## Ba5ZnIn2(010) surface (Pbam), 7.1 Å thick
SOGGA results
electronic DOS in a window of about ±0.2 eV centered on the Fermi energy: 0.911 states/eV per atom